Calculated properties

wurtzite AlN (P63mc), Sc on Al's site next to a vacancy of Al, charge 0, spin 3/2, about Cs symmetry, nucleus: Al with 4 N at 1.86 to 1.89 Å, 3.8 Å from the atom with the most spin, mean of 2 alike
functional: HSE06
²⁷Al nuclear quadrupole coupling constant (NQCC): -3.12 MHz
η_EFG: 0.80
Voronoi atomic spin population ρ: -0.001 electrons
PAW-sphere s spin population of the atom: -0.003 electrons
p-projected spin magnetization within the atom's PAW sphere: -0.004 electrons
d-projected spin magnetization within the atom's PAW sphere: 0.004 electrons

alpha-Al2O3 (R-3c), C on O's site next to La on Al's site, charge -1, spin 1/2, about C1 symmetry, nucleus: Al with 5 O at 1.88 to 2.06 Å and 1 C at 1.89 Å, 1.89 Å from the atom with the most spin
functional: r²SCAN on HSE06 geometries
²⁷Al nuclear quadrupole coupling constant (NQCC): -15.4 MHz
Voronoi atomic spin population ρ: 0.008 electrons